Simulation summary

* strontium copper palladium phosphide Sr2CuPd3P4 in P-4m2, biaxial ε∥ = +1.5%, (001) plane: revTPSS calculated band gap 0.00 eV
* Ca6SnSiNF in F-43m: LDA (remark: doubtful: the gap is so narrow that the bands may be crossed or inverted) calculated band gap 0.07 eV
* RbMnSb in P4/nmm, on the lattice of RbMnBi: HSE06 calculated band gap 1.59 eV
* tantalum oxide Ta2O5 in C2/m, -1.2% [100] uniaxial strain: DD-r2SCANH calculated band gap 5.71 eV; vs experiment: unstrained Ta2O5 (phase not stated): band gap 3.9 eV
* SrZnGa2 intermetallic in Cmcm: PBEsol calculated band gap 0.00 eV
* BaSiV2O8 in P-3m1: HSE12 calculated band gap 4.94 eV
* PtAg3Au3In5 intermetallic in P3m1: r²SCAN calculated band gap 0.00 eV
* C8H14O4 in P1, at a pressure of 1.5 GPa: HSE06+D3(BJ) calculated band gap 6.74 eV
* SiC2O4 in C2/c: B1WC calculated band gap 2.69 eV
* ordered IrGa0.2Al0.8 in P4/mmm, shear strain of +1.5% between the [110] and [001] directions: HSE12s calculated band gap 0.00 eV
* Ta4NbSe10 in Cm: HSE03 calculated band gap 0.00 eV
* NaP3O8 in C2/m: HSE06 calculated band gap 6.80 eV
* ordered Ba0.75Sr0.25PdTe in C2, biaxially strained by +1.5% in the (010) plane, cell otherwise fixed: revM11 calculated band gap 4.91 eV
* YOCl in R-3m: DD-r2SCANH calculated band gap 7.19 eV
* silver cadmium aluminum telluride AgCdAlTe3 in Cm, biaxial ε∥ = +0.8%, (001) plane: HSE06 calculated band gap 1.28 eV
* Rb2SiSb2 in Ibam, biaxial ε∥ = +1%, (010) plane: HSE06 calculated band gap 1.19 eV